## hydrogenated amorphous silicon, with 10% H (modelled as H12Si108), reaction Si-Si + NH3 → Si-NH2 + H-Si of one molecule with one Si-Si bond, at one 2.45 Å bond picked for a low product, with the attacked Si bonded to 1 H and 3 Si, and the leaving Si to 4 Si at angles of 109°, 119° and 122° to the bond
transition-state theory on r²SCAN+rVV10 results
remark: not checked against measurements; a learned potential made the glass; other bonds change too; some cells of the glass have a lower form; may be several orders of magnitude too high; the highest of 2 saddles; the energy may include a settling of the glass; no tunnelling or back reaction
log10 of the reaction rate per bond in s⁻¹ at 25 °C, in equilibrium with the gas at 1 bar: -17.5

## amorphous Hf2Si2O5N2, reaction Si-O + H2O → Si-OH + H-O of one molecule with one Si-O bond, at one 1.59 Å bond picked as typical, with the attacked Si bonded to 4 O, and the leaving O to 1 Si and 1 Hf at an angle of 129° to the bond
transition-state theory on r²SCAN+rVV10 results
remark: not checked against measurements; a learned potential made the glass; other bonds change too; may be several orders of magnitude too high; the search is unsure in glasses with a metal; the attacked bond doesn't fully break; no tunnelling or back reaction
log10 of the reaction rate per bond in s⁻¹ at 25 °C, in equilibrium with the gas at 1 bar: -28.8

## amorphous MgSiO3 network, reaction Si-O + H2O → Si-OH + H-O of one molecule with one Si-O bond, single representative site, bond length 1.61 Å, nearest neighbors 4 O for the attacked Si and 1 Si and 3 Mg for the leaving O, whose other bonds lie at 82°, 99° and 113° to the breaking bond
transition-state theory on r²SCAN+rVV10 results
remark: not checked against measurements; a learned potential made the glass; other bonds change too; the search is unsure in glasses with a metal; the attacked bond doesn't fully break; no tunnelling or back reaction
log10 of the reaction rate per bond in s⁻¹ at 400 °C, in equilibrium with the gas at 1 bar: -6.2
log10 of the reaction rate per bond in s⁻¹ at 900 °C, in equilibrium with the gas at 1 bar: -1.5

## amorphous SiO2 network, reaction Si-O + NH3 → Si-NH2 + H-O of one molecule with one Si-O bond, one bond selected for low ETS, r = 1.63 Å, CN(attacked Si) = 4 O, CN(leaving O) = 2 Si, θ(Si–O–Si) = 143°
transition-state theory on r²SCAN+rVV10 results
remark: not checked against measurements; a learned potential made the glass; other bonds change too; may be several orders of magnitude too high; no tunnelling or back reaction
log10 of the reaction rate per bond in s⁻¹ at 25 °C, in equilibrium with the gas at 1 bar: -2.7

## amorphous HfO2 network, reaction Hf-O + NH3 → Hf-NH2 + H-O of one molecule with one Hf-O bond, attack on the Hf of one HfO7 unit, at a 1.92 Å bond selected for a low-lying TS and product, leaving O shared by 2 Hf at an angle of 113°
transition-state theory on r²SCAN+rVV10 results
remark: not checked against measurements; a learned potential made the glass; other bonds change too; the search is unsure in glasses with a metal; the attacked bond doesn't fully break; no tunnelling or back reaction
log10 of the reaction rate per bond in s⁻¹ at 400 °C, in equilibrium with the gas at 1 bar: 4.1
log10 of the reaction rate per bond in s⁻¹ at 900 °C, in equilibrium with the gas at 1 bar: 4.4

## amorphous TiO2, reaction Ti-O + H2O → Ti-OH + H-O of one molecule with one Ti-O bond, at one 1.77 Å bond picked as typical, with the attacked Ti bonded to 6 O, and the leaving O to 2 Ti at an angle of 155° to the bond
transition-state theory on r²SCAN+rVV10 results
remark: not checked against measurements; a learned potential made the glass; other bonds change too; the search is unsure in glasses with a metal; rough, as the saddle's unstable mode wasn't resolved; the attacked bond doesn't fully break; no tunnelling or back reaction
log10 of the reaction rate per bond in s⁻¹ at 400 °C, in equilibrium with the gas at 1 bar: -3.5
log10 of the reaction rate per bond in s⁻¹ at 900 °C, in equilibrium with the gas at 1 bar: 0.0

## amorphous Al2SiO5 network, reaction Si-O + NH3 → Si-NH2 + H-O of one molecule with one Si-O bond, attack on Si with 4 O ligands, at one bond of length 1.61 Å selected for a low TS, leaving O attached to 1 Si and 1 Al at 122° relative to the bond
transition-state theory on r²SCAN+rVV10 results
remark: not checked against measurements; a learned potential made the glass; other bonds change too; may be several orders of magnitude too high; the search is unsure in glasses with a metal; rough, as the saddle's unstable mode wasn't resolved; the attacked bond doesn't fully break; no tunnelling or back reaction
log10 of the reaction rate per bond in s⁻¹ at 25 °C, in equilibrium with the gas at 1 bar: -7.4